Simulation summary

Formula; Space group; Case; measured; Theory; Remark; Result
ordered TaW0.5Mo1.5; #38; [001], [100] shear strain component = +2.25%; -; r²SCAN; -; "nearest-neighbor distance averaged over all atoms 2.695 angstrom; smallest first-neighbour distance of tantalum 2.748 angstrom; longest Ta–X distance (X = first-shell neighbor) 2.819 angstrom"
PbSiGe2; Pmm2; +1.6% uniaxial strain along [100]; -; PBEsol; -; "lattice parameter a 4.217 angstrom; cell parameter along the b axis 4.182 angstrom; c 5.946 angstrom; theoretical density 6.026 g/cm^3; nearest-neighbor distance averaged over all atoms 2.525 angstrom; smallest first-neighbour distance of silicon 2.479 angstrom"
GeZrO3; #87; under an applied pressure of 0.5 GPa; -; rev-vdW-DF2; -; atomic volume 15.6 A^3/atom
ordered Sc0.6In0.2Al0.2N; #160; biaxial ε_∥ = +2.4%, (0001) plane; -; PET-OMat-S (machine-learned potential); -; "E_strained − E_unstrained 17.56 meV per atom; avg. in-plane stress (+ = tension) 10.03 GPa"
MnZnSeTe; #166; ferromagnetic (10-10) sheets with alternating magnetization; -; PBEsol; -; "D(E) averaged from about 0.4 eV below to about 0.4 eV above E_F 0.341 states/eV per atom; largest local spin magnetic moment μ_spin 4.456 Bohr magnetons; total energy relative to the ferromagnetically initialized calculation -41.75 meV per Mn atom"
W3MoSSe7; P3m1; -; -; LDA; -; calculated lowest direct bandgap 1.275 eV
Au-Ag-In compound Au4Ag5In3; #156; -; -; PET-OMat-S (machine-learned potential); -; lowest optical-branch frequency at the BZ center (negative for an imaginary mode) 21.60 cm-1
AgPt3Au2; C2; -0.8% biaxial strain in the (001) plane; -; r²SCAN; -; "longest Ag–X distance (X = first-shell neighbor) 2.909 angstrom; ε_⊥ (normal to the (001) plane) 0.904 %"
lead bismuth titanium oxide PbBi2TiO6; #146; +2% (0001) biaxial strain, out-of-plane dimension fixed; -; r²SCAN; -; "harmonic average of the effective mass of holes over crystal directions 0.892 m₀; E_strained − E_unstrained 9.775 meV per atom; avg. in-plane stress (+ = tension) 5.190 GPa"
Ti-Ta-Nb-Co compound TiTaNbCo9; #99; biaxial ε_∥ = +0.8%, (001) plane; -; PBE; -; calculated band gap 0.00 eV
bismuth antimonide BiSb; #160; uniaxially strained by +4.5% along [0001], zero transverse strain; -; LDA; -; calculated band gap 0.00 eV
SnPb3S2Se2; #47; -; -; PET-OMAD-S (machine-learned potential); -; lowest optical-branch frequency at the BZ center (negative for an imaginary mode) -68.58 cm-1
zinc-blende Si0.5Ge0.5; -; -; Si0.5Ge0.5 (alloy, amorphous): optical gap 1.43 eV (film, hydrogenated a-Si,Ge:H, about 50 at.% Ge, magnetron sputtered, Tauc plot); HSEsol; -; calculated band gap 1.10 eV
Ga5AlAs6; R3; -; -; PET-OMat-S (machine-learned potential); -; incompressibility 60 GPa
Pt2Si3C3Sn2; P3m1; -2.4% biaxial strain in the (11-20) plane; -; rVV10; -; "lattice parameter a 3.222 angstrom; c 16.40 angstrom; theoretical density 8.240 g/cm^3; nearest-neighbor distance averaged over all atoms 2.072 angstrom; smallest first-neighbour distance of tin 2.130 angstrom; longest Sn–X distance (X = first-shell neighbor) 2.213 angstrom"
ZrSiO4; Cmmm; -; -; HSE06@PBE; -; calculated lowest direct bandgap 3.427 eV
TiFeBiPbO6; #44; biaxial ε_∥ = +1%, (001) plane; -; PBEsol; -; electron effective mass m* 1.44 m₀
GaAl4P5; Imm2; -; -; LDA; -; harmonic average of the effective mass of holes over crystal directions 0.310 m₀
yttrium scandium nitride YSc2N3; #139; -; -; PBEsol; -; "lattice parameter a 3.271 angstrom; c 13.78 angstrom; theoretical density 4.973 g/cm^3; nearest-neighbor distance averaged over all atoms 2.210 angstrom; smallest first-neighbour distance of nitrogen 2.159 angstrom; longest N–X distance (X = first-shell neighbor) 2.376 angstrom"
ZrPb3S8; -; sheet; -; LDA; -; calculated band gap 0.00 eV
nickel tungsten oxide NiWO4; #13; under uniaxial strain of -0.75% in the [001] direction; unstrained NiWO4 (wolframite, P2/c): band gap 2.97 eV; PBEsol+U; -; calculated band gap 2.42 eV
ordered ZnS0.5Se0.5; #115; -; -; PBE; -; static dielectric constant ε_0 10.1
Pt-Hg-Sn compound Pt3Hg3Sn2; #6; -; -; PET-OMat-S (machine-learned potential); -; lowest optical-branch frequency at the BZ center (negative for an imaginary mode) 37.57 cm-1
barium strontium titanium oxide BaSr2Ti3O9; #65; -; -; BLYP; doubtful: it includes the strain energy of another functional's geometry; formation energy -3.44 eV atom⁻¹